{"formula": "ordered Ge0.5Si0.5O2", "sg": "C2, No. 5", "case": "(001) biaxial strain, ε = -2.4%", "xc": "HSE06@PBE", "calculated band gap [eV]": 6.09}
{"formula": "ordered Mg0.5Zn0.5O", "sg": "P-4m2, No. 115", "xc": "r2SCAN", "lowest optical phonon at the zone centre (negative if imaginary) [cm⁻¹]": 187.9, "mean electronic relative permittivity": 3.443}
{"formula": "germanium carbide", "sg": "R-3m, No. 166", "case": "in the SiC lattice", "xc": "PBE", "remark": "without LO-TO splitting", "highest zone-center phonon [cm⁻¹]": 1047}
{"formula": "CoNi3Ge4", "sg": "Pm, No. 6", "case": "-3% [001] uniaxial strain", "xc": "PBEsol", "lattice constant a [Å]": 5.312, "lattice constant b [Å]": 3.452, "lattice constant c [Å]": 5.627, "density [g/cm³]": 8.459, "mean distance to the nearest neighbour [Å]": 2.315, "shortest distance from Ni to its first shell of neighbours [Å]": 2.304}
{"formula": "CSi2", "sg": "Imma, No. 74", "case": "under an applied pressure of 3 GPa", "xc": "rSCAN", "density of states within about 0.2 eV of the Fermi level [states/eV per atom]": 0.257}
{"formula": "ordered Sn0.8Ge0.2S0.4Se1.6", "sg": "P3m1, No. 156", "xc": "rev-vdW-DF2", "density [g/cm³]": 5.540, "mean distance to the nearest neighbour [Å]": 2.684, "lattice constant a [Å]": 3.790, "lattice constant c [Å]": 29.96, "mean distance from the Ge site to its 6 nearest neighbours [Å]": 2.594}
{"formula": "M'-lutetium tantalate", "xc": "r2SCAN", "formation energy [eV per atom]": -3.55}
{"formula": "Ni2PCl", "sg": "P3m1", "xc": "PBEsol", "volume [Å³ per atom]": 14.7}
{"formula": "Ba3SrTa2O9", "sg": "P-3m1, No. 164", "case": "(0001) plane strained biaxially by -4.5%, remaining dimensions unchanged", "xc": "LDA", "remark": "doubtful", "hole mass (harmonic mean over directions) [m_e]": 1.354}
{"formula": "ordered Hf0.5Ti0.5NbN2", "sg": "Pmm2, No. 25", "xc": "r2SCAN", "calculated band gap [eV]": 0.00}
{"formula": "WHfS2Se2", "sg": "Pm, No. 6", "xc": "r2SCAN", "remark": "doubtful: it includes the strain energy of another functional's geometry", "formation energy [eV per atom]": -0.99}
{"formula": "SnGeSb2Te5", "sg": "Cm, No. 8", "case": "-1% [001] uniaxial strain", "xc": "LDA", "volume [Å³ per atom]": 30.6}